Calculations on the V_Hf defect in ZrHfO4 in #7 (M_tot = 0 μ_B at q = -2, M_tot = 1 μ_B at q = -3, metastable state at q = -3) with DFT (r2SCAN) (remark: one charge is never the lowest (negative U)) yield a mass-weighted displacement ΔQ between the charge states (-2/-3) of 5.48 amu^½ Å and a largest displacement of an atom between the charge states (-2/-3) of 1.02 Å.